Simulation summary

At the PET-OMat-S (machine-learned potential) level, a neutral vanadium monovacancy (v(V)) (next to 8 Pd and 4 V) in monoclinic V-Pd compound V₅Pd₇ in C2/m, no. 12 (36-atom simulation cell, V-rich chemical potentials) shows a ΔEf of 1.73 eV. According to DFT (r2SCAN), a neutral Pd monovacancy (V(Pd)) in tetragonal Fe-Pt-Pd compound FePt₆Pd in P4/mmm, no. 123 (32-atom cell, chemical potentials of the pure elements) has a ΔEf of 1.04 eV. According to DFT (r2SCAN), a neutral As monovacancy (V(As)) (site 4 of 6) in rhombohedral Al₃In₄PAs₆ in R3m, no. 160 (42-atom cell, chemical potentials of the pure elements) has a ΔEf of 2.52 eV. According to hybrid DFT (HSE06), a neutral Pt monovacancy (V(Pt)) (4-fold site) in tetragonal calcium platinum nickel germanide Ca₂Pt₃NiGe₄ in P4̄m2, no. 115 (30-atom cell, chemical potentials of the pure elements) (remark: doubtful: it includes the strain energy of another functional's geometry) has a ΔEf of 1.75 eV. According to PET-OMat-S (machine-learned potential), a neutral native Cu interstitial (Cuᵢ) in tetragonal Hf-Cu-Ga compound Hf₂Cu₂Ga in P4/mbm, no. 127 (30-atom cell, chemical potentials of the pure elements) has a ΔEf of 0.53 eV. At the PET-OMat-S (machine-learned potential) level, a neutral Se vacancy (next to 4 Pb and 2 Sn) in Pb3SnSe3Te in Amm2 (32-atom cell, from the pure elements) shows a ΔEf of 2.02 eV. According to hybrid DFT (HSE06), a neutral Pb monovacancy (V(Pb)) in orthorhombic lead cadmium sulfide Pb₂CdS₃ in Immm, no. 71 (30-atom cell, chemical potentials of the pure elements) (remark: doubtful: it includes the strain energy of another functional's geometry) has a ΔEf of 2.50 eV. At the DFT-PBEsol level, a neutral Ir monovacancy (V(Ir)) in tetragonal barium iridium tin silicide Ba₂Ir₂SnSi in P4mm, no. 99 (24-atom cell, chemical potentials of the pure elements) shows a ΔEf of 1.06 eV. At the DFT (LDA) level, a neutral Sb-on-In antisite (Sb(In)) (site 1 of 3) in monoclinic ordered InAs₀.₄Sb₀.₆ in C2/m, no. 12 (30-atom cell, chemical potentials of the pure elements) (remark: doubtful: it includes the strain energy of another functional's geometry) shows a ΔEf of 0.18 eV. At the SevenNet-0 (machine-learned potential) level, a neutral Co vacancy in WCoNi2 in I-4m2 (32-atom cell, from the pure elements) shows a ΔEf of 1.79 eV. According to hybrid DFT (HSE06), a neutral Cu vacancy in MgSc4Ir2Cu in R-3m (32-atom cell, from the pure elements) (remark: doubtful: it includes the strain energy of another functional's geometry) has a ΔEf of 0.56 eV. According to DFT (r2SCAN), a neutral Al monovacancy (V(Al)) (next to 9 Al and 3 W) in triclinic W-Al compound WAl₅ in P1̄, no. 2 (36-atom simulation cell, W-rich chemical potentials) has a ΔEf of 1.06 eV. According to MACE-MPA-0 (machine-learned potential), the neutral H interstitial (Hᵢ) in monoclinic SnSrGeO₅ in C2/c, no. 15 (32-atom cell, chemical potentials of the pure elements) has a ΔEf of -0.02 eV. According to r²SCAN+SOC, a neutral Se monovacancy (V(Se)) in a sheet of La₂SeSTe₄ (32-atom cell, chemical potentials of the pure elements) (remark: doubtful: it includes the strain energy of another functional's geometry) has a ΔEf of 4.15 eV. At the MACE-MPA-0 (machine-learned potential) level, a neutral W-on-Pt antisite (W(Pt)) (site 1 of 2) in orthorhombic W-Mo-Ir-Pt compound WMo₅Ir₄Pt₂ in Pmm2, no. 25 (48-atom cell, chemical potentials of the pure elements) shows a ΔEf of 1.39 eV. According to hybrid DFT (HSE06), a neutral N monovacancy (V(N)) (next to 1 Ga and 3 In) in rhombohedral Ga₂In₂N₃As in R3m, no. 160 (32-atom cell, chemical potentials of the pure elements) (remark: doubtful: it includes the strain energy of another functional's geometry) has a ΔEf of 2.01 eV.